Computed values

We ran r2SCAN on Ru₂Dy₅Te₂(100) [Cmce] and found that its Ead of H using r²SCAN is -0.734 eV, its r2SCAN Ead(CO) is -1.69 eV and its difference in adsorption energy (H minus CO) at the r2SCAN level is 0.96 eV.
We ran r2SCAN+rVV10 on Rb₂TiO₃ (rubidium metatitanate) [Cmcm] (no spin) and found that its formation energy from the elements is -2.69 eV atom⁻¹.
When Ru₂LaGe₂ [I4/mmm] is calculated with r2SCAN, the volume per atom is 18.8 A^3/atom.
We ran r2SCANh on Ga₁₈O₄₂As₅P [P1] and found that its volume per atom is 11.4 A^3/atom.
When MnCa₄F₁₀ [I4/m] is calculated with r2SCAN+U (remark: the magnetic order is undecided), the net magnetic moment μ is 0.33 μB/atom.
When NiSmSi₃(131) [Cmmm] is calculated with r2SCAN (remark: on (131), next to Ni), the ΔE‡_diss(CH₄*, r²SCAN) is 1.11 eV, the ΔE‡_diss from CH₄(g) (r²SCAN) is 0.88 eV and the r2SCAN transition-state energy for CH₄ dissociation is 0.88 eV.
When PtSc₂Si₃ [P2₁/m] is calculated with r2SCAN, the Wulff-averaged surface energy is 1.234 J m⁻², the largest {hkl} Wulff area fraction is 22 %, the flatness of the equilibrium crystal shape is 1.36, the particle elongation (Gibbs–Wulff construction) is 1.07, the Wulff shape sphericity Ψ is 0.93 and the E_f of a 5 nm nanoparticle is -0.708 eV atom⁻¹.
We ran r2SCAN+U on Li2Zn5Si5O16 [P1] and found that its formation energy from the elements is -2.53 eV atom⁻¹.
We ran r2SCAN on Tb2Ir2In [C2/c] and found that its formation energy from the elements is -0.87 eV atom⁻¹.
When Ni₆Zr₂Si [C2/m] is calculated with r2SCAN, the volume per atom is 12.7 A^3/atom.
We ran HSE06 on K₂N₂O₅ [P1] and found that its calculated lowest direct bandgap is 4.33 eV.
When Rb2AgBiF6 [Fm-3m] is calculated with HSE06, the calculated energy gap is 4.03 eV.